Simulation summary

r2SCAN predicts that the (001) face of Au2Al (Pnma) (13.3 Å film) has a work function of 4.83 eV.
r2SCAN gives a (100) film of ZnIn8 (about 10 Å thick ({110} on the underlying cubic axes)) a work function of 3.88 eV.
GAM gives the (001) face of clinocervantite (SbO2) (6.5 Å film) a work function of 4.94 eV.
PBEsol predicts that the (100) surface of Ca3Y (P4/nmm) (9.4 Å film) has a work function of 2.81 eV.
PBEsol predicts that the (10-10) face of Sc4Rh2AuCu (R-3m) (4.0 Å film) has a work function of 3.25 eV.
PBEsol gives the (010) face of IrPdSi2 (P21/m) (7.0 Å film) a work function of 4.82 eV.
MS0 gives the (010) face of TiNiCu2 (P21/m) (7.5 Å film) a work function of 4.07 eV.
PBEsol predicts that the (001) face of HfMoGe (Pnma) (16.5 Å film) has a work function of 4.39 eV.
HISS gives the (110) face of Mg3TiNi4 (P4/mmm) (8.4 Å film) a work function of 3.94 eV.
LDA gives the (100) face of Hf4AlP (I422) (9.8 Å film) a work function of 3.00 eV.
HSE12s gives a (10-11)-cut slab of Mg8Ag6Sn (about 13 Å thick (on the ordered crystal's own axes)) a work function of 3.98 eV.
r2SCAN predicts that the (110) surface of TaMo3 (Fm-3m) (11.2 Å film) has a work function of 4.55 eV.